First-principles data

[DD-PBE0 on HSE06 geometries] quartz (SiO2) (#154), Sn replacing Si adjacent to the O self-interstitial, charge +1, spin 1/2, about C1 symmetry, nucleus: Si with 4 O at 1.60 to 1.62 Å, 3.5 Å from the atom with the most spin (remark: the isotropic part lacks core polarization): isotropic ²⁹Si hyperfine coupling a = 0.53 MHz, axial ²⁹Si hyperfine coupling b (A∥ = a + 2b) = -0.30 MHz
[PBEsol on HSE06 geometries] c-Si, substitutional Ge adjacent to the Si self-interstitial, charge -1, spin 1/2, about Cs symmetry, nucleus: Si with 4 Si at 2.36 to 2.37 Å, 2.94 Å from the atom with the most spin, mean of 2 alike (remark: probably depends on the cell's size; sensitive to the k-mesh; the isotropic part lacks core polarization): isotropic ²⁹Si hyperfine coupling a = -78.7 MHz, axial ²⁹Si hyperfine coupling b (A∥ = a + 2b) = -1.55 MHz
[DD-PBE0 on HSE06 geometries] 4H-SiC, Ni replacing Si, 4H polytype, charge -2, spin 1, on the hexagonal site of Si, about C3v symmetry, nucleus: Si with 4 C at 1.81 to 1.91 Å, 3.05 Å from the atom with the most spin, mean of 3 alike (remark: the isotropic part lacks core polarization): isotropic ²⁹Si hyperfine coupling a = -7.97 MHz, axial ²⁹Si hyperfine coupling b (A∥ = a + 2b) = -0.81 MHz
[PBEsol on HSE06 geometries] β-Si3N4, Y replacing Si, charge -2, spin 1/2, about Cs symmetry, nucleus: Si with 4 N at 1.70 to 1.74 Å, 5.29 Å from the atom with the most spin, mean of 2 alike (remark: this charge is never the stable one; the isotropic part lacks core polarization): isotropic ²⁹Si hyperfine coupling a = -7.78 MHz, axial ²⁹Si hyperfine coupling b (A∥ = a + 2b) = -0.80 MHz
[DFT-HSE06] sinoite (Si2N2O), Al replacing Si adjacent to a H interstitial defect, charge +1, spin 1/2, about C1 symmetry, nucleus: Si with 1 O at 1.61 Å and 3 N at 1.70 to 1.77 Å, 1.77 Å from the atom with the most spin (remark: the isotropic part lacks core polarization): isotropic ²⁹Si hyperfine coupling a = 26.1 MHz, axial ²⁹Si hyperfine coupling b (A∥ = a + 2b) = 0.38 MHz